Simulation summary

Calculations on an O atom (bonded to 3 In and 1 Zn; to 4 In and 1 Zn without the defect; 3.64 Å from the defect) at interstitial H (charge -1; as a hydroxyl; nearest metals Zn at 2.3 Å, Zn at 2.4 Å, In at 3.0 Å, Ga at 3.0 Å and In at 3.0 Å) in amorphous InGaZnO$_{4}$ generated with a cooling rate of 270 K/ps with DFT (r2SCAN) (remark: such values missed their lab check; a learned potential made the glass; metals trap two of the electrons, and in HSE06 such forms are almost never as stable as charge +1) yield an oxygen-17 quadrupolar coupling C_Q of 4.19 MHz and an EFG asymmetry parameter η of 0.57.
With HSE06 ΔSCF, we obtain for an O atom (bonded to 3 Hf at 1.99 to 2.05 Å; 2.8 Å from the defect's centre; 1.5 Å into the amorphous HfO2 from the SiO2/HfO2 interface nearest the channel's upper face) at an O vacancy (charge 0; 0.9 Å into the amorphous HfO2 from the SiO2/HfO2 interface nearest the channel's upper face) in a stack of (110) silicon with HfO$_{2}$ over an interlayer of SiO$_{2}$ (remark: atoms' shifts narrowly missed their lab check; one small model of the interface; includes this model's interface dipole) an O 1s core-level shift relative to the mean binding energy inside the defect-free amorphous SiO$_{2}$ on the channel's upper face of -1.67 eV.
With LC-ωPBE-D3(BJ)/SMD//B3LYP-D4, we obtain for the reaction in water in which ClO⁻ oxidizes the Si-H bond of SiH$_{2}$(GeH$_{3}$)-H (a molecular model of SiGe) (stepwise oxidation mechanism, 3 additional explicit waters, etchant concentration 1 mol/L) (remark: this method missed its lab check; only the oxidant's O transfer was searched, and its Cl transfer may be much faster) an overall free-energy barrier ΔG‡ (25 °C, largest climb from the reactants or any earlier minimum) of 119.9 kJ mol⁻¹ and a log10 of the pseudo-first-order Eyring rate constant per bond in s⁻¹ at 25 °C and 1 mol/L etchant of -8.2.
Calculations on a Si vacancy near the interface of Si2N2O on Si(001) (3.5 Å into the Si from interface 2, at a site bonded to 4 Si) with HISS (remark: one site in one model; a nearby site is lower; a lower state of another sort isn't counted; includes a wider rearrangement of the stack; its rebonding leaves an atom further out short of a bond; not converged with the cell's size; the same calculation in HSE06 missed its lab check) yield a Fermi energy relative to the Si VBM at which charge states +1 and 0 are equally stable of 0.87 eV.